Computed values

[scalar-relativistic Hartree-Fock] single gas-phase pair of neutral Sr and Ba atoms, lowest electronic state found, unrestricted calculation (remark: unlike r2SCAN's): net number of unpaired spins (0.6 Å apart) = 2, net number of unpaired spins (1.2 Å apart) = 4, net number of unpaired spins (1.3 Å apart) = 4, net number of unpaired spins (1.5 Å apart) = 4, net number of unpaired spins (1.6 Å apart) = 2, net number of unpaired spins (3.25 Å apart) = 0.00
[r²SCAN+rVV10] O3 adsorbed on bare Ti(0001), coverage 0.84 per nm², reacted: split into 3 × O (on Ti), 2 O-O bonds opened (remark: the slab's magnetism is unchecked; the slab's magnetism is probably much exaggerated): nonlocal dispersion term of the adsorption energy = -0.23 eV
[HSE06 (partly with r²SCAN force constants) + T-matrix and Boltzmann transport] 4H-SiC, La on the C site, 4H, C(h) site, q = -1, La off-center, no phonon–carrier scattering, orientational average (remark: the same calculation in r2SCAN missed its lab check on dopants that give free carriers; the defect's scattering is probably a little low; from a small supercell, whose images affect the defect strongly): threshold defect concentration (lowering the lattice thermal conductivity at 300 K by 10%) = 8.9e+17 cm⁻³, threshold defect concentration (lowering the lattice thermal conductivity at 300 K by 50%) = 2e+19 cm⁻³
[LAK on r²SCAN geometries] amorphous 2:2:1 indium-gallium-zinc oxide, O atom (bonded to 4 In at 2.07 to 2.32 Å), quenched, defect-free, sample ID 7 (remark: such values missed their lab check; a learned potential made the glass): quadrupole coupling C_Q of ¹⁷O = 1.21 MHz
[GGA-PBEsol] antipolar Pbca phase of Hf0.5Zr0.5O2 with 6.25% Si substitution on the cation sublattice, epitaxially strained to the (111) plane of the polar phase at -3% biaxial strain, in its own lowest-energy orientation, single Hf15Zr15Si2O64 SQS (remark: not checked against measurements): calculated band gap (counting any defect levels) = 3.61 eV
[r²SCAN ΔSCF on HSE06 geometries] nitrided SiO2 on the (0001) and (000-1) faces of 4H-SiC, O atom (bonded to 3 Si at 1.82 to 1.86 Å; 4.2 Å from the defect's centre; 1.0 Å into the amorphous SiO2 from the interface at the Si face (0001) of 4H-SiC) at an O vacancy (charge +2; 3.0 Å into the amorphous SiO2 from the interface at the Si face (0001) of 4H-SiC) in a stack (remark: atoms' shifts narrowly missed their lab check; one small model of the interface; not converged with the cell's size): core-level O 1s binding-energy shift (relative to the mean line inside the amorphous SiO2 without the defect) = 1.99 eV
[LAK on r²SCAN geometries] amorphous 2:1:2 indium-gallium-zinc oxide, O atom (bonded to 2 In and 2 Zn at 1.94 to 2.26 Å) (the lower in coupling of 2 such), quenched, defect-free, sample ID 1 (remark: such values missed their lab check; a learned potential made the glass; the sign means little, as η is near 1): quadrupole coupling C_Q of ¹⁷O = -1.89 MHz
[HSE06 on r²SCAN geometries] amorphous 2:1:3 indium-gallium-zinc oxide, Zn atom (neighbours O at 1.91, 1.97 and 2.00 Å; nearest metal Zn at 2.86 Å; 2.16 Å from the defect) at an O vacancy (charge +1; the missing O was bonded to 1 In, 1 Ga and 2 Zn; nearest metals Ga at 1.8 Å, Zn at 2.2 Å, Zn at 2.3 Å, In at 2.5 Å and Zn at 3.5 Å) (remark: not checked against measurements; a learned potential made the glass; the isotropic part lacks core polarization; this form is never the stable one in HSE06): isotropic ⁶⁷Zn hyperfine coupling = 26.2 MHz, principal ⁶⁷Zn hyperfine value (smallest in size) = 23.0 MHz, principal ⁶⁷Zn hyperfine value (middle in size) = 23.8 MHz, principal ⁶⁷Zn hyperfine value (largest in size) = 31.8 MHz
[rev-vdW-DF2] one Ge atom filling a single Pt vacancy 1.0 Å beneath the Si-terminated (011) facet of PtSi, lattice parameters b < a < c, Ge moves off the lattice site on relaxation: height of Ge above the clean surface's top atoms = 0.41 Å, displacement of Ge from the lattice site = 1.63 Å, distance from Ge to the nearest Pt = 2.64 Å, distance from Ge to the nearest Si = 2.74 Å, Bader charge of Ge = 0.35 e, largest displacement of a host atom = 0.54 Å
[r²SCAN-D4//ωB97X-D3(BJ)] gas-phase ion-pair dissociation e⁻ + RuCl2 → RuCl⁺ + Cl⁻ + e⁻ (remark: not checked against measurements): thermochemical threshold energy at 0 K = 8.70 eV
[rev-vdW-DF2 with HSE06 band edges] zinc-blende BP (F-43m), Na on B's site, with the pure elements as reservoirs (remark: not converged with the cell's size; not checked against measurements): formation energy with Fermi level in mid gap = 6.26 eV, most stable charge with Fermi level in mid gap = 0.00 e
[ωB97X-D3(BJ)] gas-phase conversion of Co(CH2CHCH2)(CO)3 to Co(CH3O)(CO)3 via protonolysis by CH3OH with release of CH3CHCH2: activation entropy at 298 K and 1 bar (from separated reactants, singlet path) = -165.5 J/(mol K), zero-point contribution to the activation enthalpy (from separated reactants, singlet path) = -9.8 kJ/mol